- HO2Sc (space group Pnma): r²SCAN+rVV10 heat of formation -2.85 eV atom⁻¹ [measured: HO2Sc (orthorhombic): formation enthalpy -1093.3 kJ/mol (298 K)]
- Cl18Dy5Na3 (space group P3): r2SCAN atomic volume 22.8 Å³/atom
- O11Ra5Sc4 (space group Cc): r2SCAN atomic volume 17.9 Å³/atom
- AlPO4 with the CAN topology at 330 K and 1.7 bar, Xe/Kr mixture with 20% Xe, desorption pressure 0.02 bar: PBE-D4 cyclic adsorption capacity 0.303 mmol/g
- Pt2Rh2ThU (space group P4/nmm): r2SCAN atomic volume 19.6 Å³/atom
- Cr2MgTe3 (space group P63/mmc): r2SCAN largest atomic magnetic moment 3.84 μ_B, spontaneous magnetization 0.63 T, magnitude of the spin polarisation of the Fermi-level density of states 100 %, energy gain of the FM state over the most stable alternative spin configuration 27 meV per magnetic atom
- ceria (CeO2): r²SCAN+rVV10 net magnetic moment μ 0.00 μB/atom
- N12OP6Zn4 (space group I-43m): r2SCAN incompressibility 169 GPa
- Br5P(010) surface (space group Pbcm): r²SCAN+rVV10 electron affinity (semilocal DFT) 4.09 eV, semilocal ionization energy 6.41 eV
- GaNaS4Sn (space group I-4): r2SCAN atomic volume 25.7 Å³/atom
- BiF4Rb (space group I41/amd): r2SCAN atomic volume 17.4 Å³/atom
- Ag6Ge3Ni17 (space group P-1): r2SCAN (remark: the magnetic order is undecided) largest atomic magnetic moment 0.80 μ_B, spontaneous magnetization 0.25 T, magnitude of the spin polarisation of the Fermi-level density of states 58 %, energy gain of the FM state over the most stable alternative spin configuration 0.0 meV per magnetic atom
- CaSe3Si (space group P21/c): r²SCAN+rVV10 atomic volume 26.7 Å³/atom
- BaLaSSn(111) surface (space group Cmcm): r2SCAN surface energy γ 0.52 J/m2
- N3W2 (space group R-3m): r2SCAN net magnetic moment μ 0.00 μB/atom
- SrTiF6 (space group R-3): r2SCAN crystal density 4.09 g/cm³, cohesive energy 5.40 eV atom⁻¹
- LiTiO(PO4) (space group Aem2): r2SCAN r2SCAN high-frequency relative permittivity 3.27
- I3Y (space group R-3): r²SCAN+D4 heat of formation -1.64 eV atom⁻¹ [measured: formation enthalpy -599.3 kJ/mol (298 K)]
- BaH5Na2Rb (space group C2), element: H, temperature: 600, vacancies: 2: PET-MAD, by classical dynamics (remark: the mean slope of a curved Arrhenius plot) Arrhenius barrier E_act for H diffusion at a vacancy fraction of 2% on H sites, by MD with a universal ML force field 0.42 eV
- CuPdY2 (space group Fm-3m): PBE heat of formation -0.56 eV atom⁻¹
- N5Ti4 (space group C2/m): r2SCAN crystal density 4.65 g/cm³, cohesive energy 6.47 eV atom⁻¹, density of states at the Fermi level 0.30 per eV per atom
- Na4Pd9Pb3 (space group Pm-3m): r²SCAN+rVV10 theoretical bandgap energy 0.00 eV
- YTaC2 (space group Fd-3m): r2SCAN atomic volume 13.2 Å³/atom
- 10^19.5 cm⁻³ Nb-doped MoTe2 from growth at 650 °C and anion share 0.3: HSE06 with PBEsol spin-orbit shift acceptor level measured from the valence-band edge 0.108 eV